According to Boltzmann equation in r2SCAN+U, Mn2OF3 (Imma) has a proportion of κ_lat due to intermode phonon tunnelling at 300 K (Boltzmann transport, r²SCAN+U) of 11.40 % and a mean relative phonon linewidth at 300 K (r2SCAN+U) of 3.5 %.

According to Boltzmann equation in r2SCAN+U, hübnerite (manganese(II) tungstate) has a proportion of κ_lat due to intermode phonon tunnelling at 300 K (Boltzmann transport, r²SCAN+U) of 5.42 % and a mean relative phonon linewidth at 300 K (r2SCAN+U) of 1.9 %.

According to Boltzmann equation in r2SCAN+U, ScWO4 (Cmmm) has a proportion of κ_lat due to intermode phonon tunnelling at 300 K (Boltzmann transport, r²SCAN+U) of 1.62 % and a r2SCAN+U BTE mode-averaged phonon linewidth normalized by frequency at 300 K of 1.62 %.

According to Boltzmann equation in r2SCAN+U, Fe2GeO5 (P-1) has a proportion of κ_lat due to intermode phonon tunnelling at 300 K (Boltzmann transport, r²SCAN+U) of 7.71 % and a mean relative phonon linewidth at 300 K (r2SCAN+U) of 1.9 %.